junction between the In0.25Ga0.75N layer and the underlying (0001)-oriented GaN by HSE06 => valence band offset (In0.25Ga0.75N less GaN) 0.21 eV, conduction band offset (In0.25Ga0.75N less GaN) -0.60 eV
interface of GaP grown on (001) silicon by HSE06 => valence band offset (GaP less Si) -0.76 eV, conduction band offset (GaP less Si) 0.32 eV
interface of Si0.75Ge0.25 grown on (110) silicon by HSE06 (remark: the alloy is an ordered stand-in) => valence band offset (Si0.75Ge0.25 less Si) 0.20 eV, conduction band offset (Si0.75Ge0.25 less Si) -0.09 eV
interface between Ge and the Si(110) substrate by HSE06 => valence band offset (Ge less Si) 0.90 eV, conduction band offset (Ge less Si) -0.02 eV
interface of CaF2 grown on (111) silicon by r2SCAN (remark: an idealized interface; this method failed its lab check) => valence band offset (CaF2 less Si) -6.19 eV, conduction band offset (CaF2 less Si) 1.06 eV